According to PET-MAD-S 1.6 (machine-learned potential), Ge7S2SeTe4 in R3m (remark: doubtful: the cell is unstable against strain in DFT) has an arithmetic mean of the Voigt and Reuss shear moduli of 21.59 GPa, an isotropic Young's modulus in the Voigt–Reuss–Hill (VRH) scheme of 52.36 GPa, an elastic stiffness constant C11 of 84.28 GPa, an elastic stiffness constant C12 of 23.52 GPa, an elastic stiffness constant C13 of 21.70 GPa and an elastic stiffness constant C33 of 24.65 GPa.
At the PBEsol+D3(BJ) level, trigonal ordered GaTe₀.₂₅S₀.₇₅ in P3m1 shows an arithmetic mean of the Voigt and Reuss shear moduli of 23.50 GPa, an isotropic Young's modulus in the Voigt–Reuss–Hill (VRH) scheme of 58.73 GPa, an elastic stiffness constant C11 of 97.60 GPa, an elastic stiffness constant C12 of 29.02 GPa, an elastic stiffness constant C13 of 15.42 GPa and an elastic stiffness constant C33 of 55.14 GPa.
According to PET-OMAD-S (machine-learned potential), cubic RuRh₃ in Pm-3m has an arithmetic mean of the Voigt and Reuss shear moduli of 187.6 GPa, an isotropic Young's modulus in the Voigt–Reuss–Hill (VRH) scheme of 462.3 GPa, a frequency of the highest optical mode at Γ in the computed cell of 212.8 cm⁻¹, an enthalpy of mixing ΔH_mix with respect to pure Fm-3m rhodium and Fm-3m ruthenium of 17.32 meV atom⁻¹, a ν_VRH of 0.232 and a polycrystalline longitudinal sound velocity of 6.517 km/s.
At the PBEsol level, tetragonal ordered In₀.₅Al₀.₅Te in I4/mcm shows an arithmetic mean of the Voigt and Reuss shear moduli of 18.75 GPa, an isotropic Young's modulus in the Voigt–Reuss–Hill (VRH) scheme of 46.29 GPa, a ν_VRH of 0.234, a polycrystalline longitudinal sound velocity of 3.078 km/s, an aggregate shear-wave velocity VS of 1.813 km/s and an elastic Debye temperature θD of 194.9 K.
At the PET-OMat-S (machine-learned potential) level, Mg3HfPd4 in P4/mmm shows an arithmetic mean of the Voigt and Reuss shear moduli of 20.67 GPa, an isotropic Young's modulus in the Voigt–Reuss–Hill (VRH) scheme of 57.77 GPa, an elastic stiffness constant C11 of 97.50 GPa, an elastic stiffness constant C12 of 91.12 GPa, an elastic stiffness constant C13 of 90.94 GPa and an elastic stiffness constant C33 of 101.9 GPa.
According to PET-OMAD-S (machine-learned potential), tetragonal TaW₂Ga in P4/mmm has an arithmetic mean of the Voigt and Reuss shear moduli of 90.09 GPa, an isotropic Young's modulus in the Voigt–Reuss–Hill (VRH) scheme of 238.7 GPa, an elastic stiffness constant C11 of 298.9 GPa, an elastic stiffness constant C12 of 209.4 GPa, an elastic stiffness constant C13 of 152.7 GPa and an elastic stiffness constant C33 of 418.6 GPa.
At the LDA level, trigonal CsYCdBr₆ in P312 shows an arithmetic mean of the Voigt and Reuss shear moduli of 3.48 GPa, an isotropic Young's modulus in the Voigt–Reuss–Hill (VRH) scheme of 9.45 GPa, an elastic stiffness constant C11 of 29.52 GPa, an elastic stiffness constant C12 of 16.96 GPa and an elastic stiffness constant C13 of 14.07 GPa.
At the BEEF-vdW level, rhombohedral Ca₂AuO₂Br in R-3m shows an arithmetic mean of the Voigt and Reuss shear moduli of 21.96 GPa, an isotropic Young's modulus in the Voigt–Reuss–Hill (VRH) scheme of 58.10 GPa, an elastic stiffness constant C11 of 90.65 GPa, an elastic stiffness constant C12 of 42.29 GPa and an elastic stiffness constant C13 of 30.83 GPa.
According to PET-OMat-S (machine-learned potential), cubic NiSnSb in F-43m has an arithmetic mean of the Voigt and Reuss shear moduli of 16.31 GPa, an isotropic Young's modulus in the Voigt–Reuss–Hill (VRH) scheme of 45.77 GPa, an elastic stiffness constant C11 of 130.1 GPa, an elastic stiffness constant C12 of 52.72 GPa, an elastic stiffness constant C44 of 8.34 GPa and a ν_VRH of 0.403.
At the PET-OMat-S (machine-learned potential) level, tetragonal Al₄NP₂As in P-4m2 shows an arithmetic mean of the Voigt and Reuss shear moduli of 49.43 GPa, an isotropic Young's modulus in the Voigt–Reuss–Hill (VRH) scheme of 125.7 GPa, an elastic stiffness constant C11 of 168.9 GPa, an elastic stiffness constant C12 of 46.66 GPa, an elastic stiffness constant C13 of 69.90 GPa and an elastic stiffness constant C33 of 117.3 GPa.
At the MACE-MPA-0 (machine-learned potential) level, rhombohedral Hf₂V₃Cr in R-3m (remark: doubtful: it relaxed to a cell whose proportions differ from the given one's by over 8%) shows an arithmetic mean of the Voigt and Reuss shear moduli of 46.71 GPa, an isotropic Young's modulus in the Voigt–Reuss–Hill (VRH) scheme of 127.5 GPa, an elastic stiffness constant C11 of 220.5 GPa, an elastic stiffness constant C12 of 121.9 GPa, an elastic stiffness constant C13 of 130.4 GPa and an elastic stiffness constant C33 of 213.1 GPa.
At the PBEsol level, orthorhombic RbInBr₃ in Imm2 shows an arithmetic mean of the Voigt and Reuss shear moduli of 2.94 GPa, an isotropic Young's modulus in the Voigt–Reuss–Hill (VRH) scheme of 7.58 GPa, a frequency of the highest optical mode at Γ in the computed cell of 226.7 cm⁻¹, a ν_VRH of 0.291, a polycrystalline longitudinal sound velocity of 1.658 km/s and an aggregate shear-wave velocity VS of 0.900 km/s.
According to PBEsol, monoclinic SrPb₂Br₅Cl in Cm has an arithmetic mean of the Voigt and Reuss shear moduli of 5.38 GPa, an isotropic Young's modulus in the Voigt–Reuss–Hill (VRH) scheme of 13.90 GPa, a ν_VRH of 0.292, a polycrystalline longitudinal sound velocity of 1.885 km/s and an aggregate shear-wave velocity VS of 1.021 km/s.
According to SevenNet-0 (machine-learned potential), BaZnGa2Ge in I-4m2 has an arithmetic mean of the Voigt and Reuss shear moduli of 8.77 GPa, an isotropic Young's modulus in the Voigt–Reuss–Hill (VRH) scheme of 24.65 GPa, an elastic stiffness constant C11 of 53.75 GPa, an elastic stiffness constant C12 of 38.91 GPa, an elastic stiffness constant C13 of 36.35 GPa and an elastic stiffness constant C33 of 58.49 GPa.
According to PET-OMAD-S (machine-learned potential), cubic Ag₃VTe₄ in P-43m has an arithmetic mean of the Voigt and Reuss shear moduli of 4.26 GPa, an isotropic Young's modulus in the Voigt–Reuss–Hill (VRH) scheme of 11.60 GPa, an elastic stiffness constant C11 of 25.62 GPa, an elastic stiffness constant C12 of 8.19 GPa, an elastic stiffness constant C44 of 2.52 GPa and a frequency of the highest optical mode at Γ in the computed cell of 264.6 cm⁻¹.
According to PET-OMAD-S (machine-learned potential), Cd3MgSeTe3 in Pmm2 has an arithmetic mean of the Voigt and Reuss shear moduli of 11.97 GPa, an isotropic Young's modulus in the Voigt–Reuss–Hill (VRH) scheme of 32.68 GPa, a ν_VRH of 0.365, a polycrystalline longitudinal sound velocity of 3.266 km/s, an aggregate shear-wave velocity VS of 1.506 km/s and an elastic Debye temperature θD of 158.5 K.
According to PBEsol, monoclinic La₂C₂N₄ClF in Pm has an arithmetic mean of the Voigt and Reuss shear moduli of 34.37 GPa, an isotropic Young's modulus in the Voigt–Reuss–Hill (VRH) scheme of 90.13 GPa, a frequency of the highest optical mode at Γ in the computed cell of 2059 cm⁻¹, a ν_VRH of 0.311, a polycrystalline longitudinal sound velocity of 5.220 km/s and an aggregate shear-wave velocity VS of 2.733 km/s.
At the PBEsol level, rhombohedral LaSc₃O₆ in R3 shows an arithmetic mean of the Voigt and Reuss shear moduli of 71.11 GPa, an isotropic Young's modulus in the Voigt–Reuss–Hill (VRH) scheme of 185.6 GPa, an elastic stiffness constant C11 of 289.7 GPa, an elastic stiffness constant C12 of 138.7 GPa and an elastic stiffness constant C13 of 99.99 GPa.
According to PET-OMAD-S (machine-learned potential), monoclinic Rb₂AuCuS₂ in C2/m has an arithmetic mean of the Voigt and Reuss shear moduli of 7.44 GPa, an isotropic Young's modulus in the Voigt–Reuss–Hill (VRH) scheme of 19.49 GPa, a ν_VRH of 0.310, a polycrystalline longitudinal sound velocity of 2.473 km/s, an aggregate shear-wave velocity VS of 1.298 km/s and an elastic Debye temperature θD of 137.5 K.
At the PET-OMAD-S (machine-learned potential) level, orthorhombic Ca₂RhSi in Amm2 shows an arithmetic mean of the Voigt and Reuss shear moduli of 20.66 GPa, an isotropic Young's modulus in the Voigt–Reuss–Hill (VRH) scheme of 54.51 GPa, a ν_VRH of 0.319, a polycrystalline longitudinal sound velocity of 4.535 km/s, an aggregate shear-wave velocity VS of 2.337 km/s and an elastic Debye temperature θD of 273.3 K.
At the MACE-MPA-0 (machine-learned potential) level, cubic ScHfRuCo in F-43m shows an arithmetic mean of the Voigt and Reuss shear moduli of 76.07 GPa, an isotropic Young's modulus in the Voigt–Reuss–Hill (VRH) scheme of 196.1 GPa, an elastic stiffness constant C11 of 276.7 GPa, an elastic stiffness constant C12 of 94.29 GPa, an elastic stiffness constant C44 of 67.37 GPa and a ν_VRH of 0.289.
According to PET-OMAD-S (machine-learned potential), ScMg2Sb in P4/mmm has an arithmetic mean of the Voigt and Reuss shear moduli of 22.13 GPa, an isotropic Young's modulus in the Voigt–Reuss–Hill (VRH) scheme of 57.89 GPa, an elastic stiffness constant C11 of 77.80 GPa, an elastic stiffness constant C12 of 64.81 GPa, an elastic stiffness constant C13 of 27.04 GPa and an elastic stiffness constant C33 of 70.63 GPa.
According to PBEsol, tetragonal ordered In₀.₂Al₀.₈N in I-4m2 has an arithmetic mean of the Voigt and Reuss shear moduli of 97.38 GPa, an isotropic Young's modulus in the Voigt–Reuss–Hill (VRH) scheme of 248.7 GPa, an elastic stiffness constant C11 of 354.0 GPa, an elastic stiffness constant C12 of 55.77 GPa and an elastic stiffness constant C13 of 151.1 GPa.
According to PET-OMAD-S (machine-learned potential), NbSi3C4 in R3m (remark: doubtful: the cell is unstable against strain in DFT) has an arithmetic mean of the Voigt and Reuss shear moduli of 77.91 GPa, an isotropic Young's modulus in the Voigt–Reuss–Hill (VRH) scheme of 207.3 GPa, an elastic stiffness constant C11 of 387.6 GPa, an elastic stiffness constant C12 of 99.76 GPa, an elastic stiffness constant C13 of 106.0 GPa and an elastic stiffness constant C33 of 440.9 GPa.